Computed values

cubic gallium arsenide, (V(Ga)–B(Ga)) defect complex, charge -2, spin 1/2, about Cs symmetry, nucleus: As with 3 Ga at 2.42 to 2.45 Å, 3.78 Å from the atom with the most spin, mean of 2 alike by hybrid DFT (HSE06) (remark: the isotropic part lacks core polarization; in a test radical the isotropic part was over 25% off the all-electron value) -> ⁷⁵As hyperfine principal component A1 (ordered by increasing magnitude) 106 MHz, ⁷⁵As principal hyperfine coupling constant of intermediate magnitude 108 MHz, ⁷⁵As A-tensor principal value A3 (ordered by increasing magnitude) 142 MHz